DFT results

At the HSE06 level, an adatom of C on free-standing monolayer 2H-WSe2 (remark: the same atoms are lower as another defect; not checked against measurements) shows a binding energy of the free neutral atom to the sheet (positive if bound) of 1.52 eV.
At the r2SCAN+rVV10 level, interstitial Te inside the layer of free-standing monolayer GaTe (remark: the same atoms are lower as another defect; not checked against measurements) shows a binding energy of the free neutral atom to the sheet (positive if bound) of 1.05 eV.
At the r2SCAN+rVV10 level, sodium adatom on a single layer of InSe in vacuum, with no substrate (remark: depends on the cell's size; not checked against measurements) shows a binding energy of the free neutral atom to the sheet (positive if bound) of 1.52 eV.
At the HSE06 level, interstitial Pt inside the layer in free-standing monolayer 2H-MoS2 (remark: the same atoms are lower as another defect; not checked against measurements) shows a binding energy of the free neutral atom to the sheet (positive if bound) of -2.31 eV.
At the r2SCAN+rVV10 level, C adatom defect on a suspended 1T-SnS₂ monolayer (remark: the same atoms are lower as another defect; not checked against measurements) shows a binding energy of the free neutral atom to the sheet (positive if bound) of 3.25 eV.
According to rev-vdW-DF2, the intralayer W interstitial in freestanding monolayer 2H-WS₂ under 4% biaxial tensile strain (remark: not checked against measurements) has a binding energy of the free neutral atom to the sheet (positive if bound) of 4.59 eV.
At the rev-vdW-DF2 level, interstitial O inside the layer in free-standing monolayer 2H-MoSe2 (remark: not checked against measurements) shows a binding energy of the free neutral atom to the sheet (positive if bound) of 3.15 eV.
According to HSE06, S adatom defect on a suspended 1T-ZrS₂ monolayer (remark: not checked against measurements) has a binding energy of the free neutral atom to the sheet (positive if bound) of 2.14 eV.
At the rev-vdW-DF2 level, H/arsenene (adatom on a free-standing β-phase monolayer) (remark: not checked against measurements) shows a binding energy of the free neutral atom to the sheet (positive if bound) of 1.35 eV.
According to rev-vdW-DF2, F adatom defect on a suspended 1T-PtSe₂ monolayer (remark: not checked against measurements) has a binding energy of the free neutral atom to the sheet (positive if bound) of 2.45 eV.
According to HSE06, an adatom of Mo on the Se face on free-standing monolayer MoSSe (Janus 2H) (remark: the same atoms are lower as another defect; not checked against measurements) has a binding energy of the free neutral atom to the sheet (positive if bound) of 0.45 eV.
According to rev-vdW-DF2, Au adatom on free-standing monolayer h-BN (remark: not checked against measurements) has a binding energy of the free neutral atom to the sheet (positive if bound) of 0.38 eV.
According to r2SCAN+rVV10, F adatom defect on a suspended 1T-HfSe₂ monolayer (remark: depends on the cell's size; not checked against measurements) has a binding energy of the free neutral atom to the sheet (positive if bound) of 3.08 eV.
At the rev-vdW-DF2 level, Se adatom (on S face) on free-standing Janus 2H-WSSe monolayer (remark: not checked against measurements) shows a binding energy of the free neutral atom to the sheet (positive if bound) of 1.49 eV.
According to HSE06, F adatom defect on a suspended 1T-SnSe₂ monolayer (remark: the same atoms are lower as another defect; not checked against measurements) has a binding energy of the free neutral atom to the sheet (positive if bound) of 1.76 eV.
At the HSE06 level, O adatom defect on a suspended 1T-HfS₂ monolayer (remark: the same atoms are lower as another defect; not checked against measurements) shows a binding energy of the free neutral atom to the sheet (positive if bound) of 3.16 eV.